Computed values

## HfO2 (amorphous, 6.7 surface OH per nm²), surface Hf atom (bonded to 6 O, and to F of the adsorbate; 3.1 Å below the adsorbate-free surface's top heavy atom) beside intact adsorbed SiF4, coverage = 0.84/nm2
HSE06 ΔSCF on r2SCAN+rVV10 geometries results
remark: its lab check passed, but had no case like this; one small patch, and a learned potential made the glass; less sure for a transition metal in a compound
ΔBE(Hf 4f7/2) vs. the substrate peak: 0.77 eV

## cubic diamond (C), substitutional niobium (NbC), defect charge +1, Nb relaxes away from the ideal site
r2SCAN results
off-center displacement of Nb: 0.52 angstrom

## interstitial F in a non-crystalline In-Ga-Zn mixed oxide (In:Ga:Zn = 2:1:3 by moles of metal), charge -1, as a fluoride ion, with F bonded to Zn at 2.02 Å, In at 2.14 Å, Zn at 2.40 Å
r2SCAN results
remark: a learned potential made the glass
highest local vibrational mode frequency of the defect (harmonic, frozen host): 383 cm⁻¹
Bader charge q_Bader of that F: -0.79 e

## NbRuP [Pnma, #62], structure optimized with r2SCAN, axes chosen so that c > a > b
LAK results
mean Fermi velocity vF: 3.26 ×10⁵ m/s

## aqueous cleavage of the Si-O bond of Si(CH2NH2)(OH)2-OSiH3 (a cluster model of a low-k film or a silane's monolayer) by F⁻, extra explicit waters: 3, etchant: 1 M, mechanism: associative, path: alternative to the lowest found
LC-ωPBE-D3(BJ)/SMD//B3LYP-D4 results
remark: this method missed its lab check
Gibbs free energy barrier at 25 °C (largest rise from the reactants or any preceding minimum): 48.4 kJ mol⁻¹

## non-crystalline InGaZnO4, Ga atom (bonded to 4 O; 3.67 Å from the defect) at interstitial H (charge +1; as a hydroxyl; nearest metals Ga at 2.6 Å, In at 2.6 Å, Zn at 2.6 Å, Zn at 2.9 Å and Ga at 3.2 Å)
r2SCAN results
remark: not checked against measurements; a learned potential made the glass; includes a lasting rearrangement of the glass; without the cell's charged background, about 0.2 eV higher per unit of positive charge; with the core hole its sign may differ
initial-state Ga 1s binding energy relative to the average for gallium in the defect-free film: -0.07 eV
initial-state ΔBE(Ga 1s) vs. the same atom without the defect: -0.21 eV

## AlI3* → AlI2* + I* on the Al-terminated θ-CuAl2(001) surface
harmonic transition-state theory on optB88-vdW//rev-vdW-DF2 results
remark: the same calculation in rev-vdW-DF2 missed its lab check on barriers; an earlier saddle may be higher; no saddle was found on the path
log10 k_fwd (s⁻¹) at 200 °C: 12.2
log10 k_fwd (s⁻¹) at 300 °C: 12.5
log10 k_fwd (s⁻¹) at 400 °C: 12.8
lg(k_rev/s⁻¹) at 300 °C, site-normalised, unit coverages: 11.5
log10 of the fraction of gas-phase collisions with the surface that lead to reaction at 300 °C: 0.0

## Nb-doped 2H-MoS2 (P63/mmc) with 4.17% of Mo sites substituted (7.7×10²⁰ cm⁻³), periodically doped bulk layered solid, neutral dopants, cell held at the pristine r2SCAN+rVV10 size and shape, no spin-orbit interaction
HSE06 on r2SCAN+rVV10 geometries results
remark: this method missed its lab check
theoretical Eg(charged) − Eg(neutral) for the undoped host with as many holes in jellium: -0.056 eV
m*_opt (undoped host + jellium, same hole concentration): 0.774 m_0
bare plasma energy of the undoped host with the same number of holes in jellium: 1.17 eV